Simulation summary

Mn2IrAl (F-43m, No. 216) by PBEsol (remark: doubtful) -> elastic constant C12 160.1 GPa, elastic constant C44 157.9 GPa, largest spin moment on one atom 2.853 μB, Poisson's ratio (Hill average) 0.266, longitudinal speed of sound in a polycrystal 5.768 km/s, transverse speed of sound in a polycrystal 3.258 km/s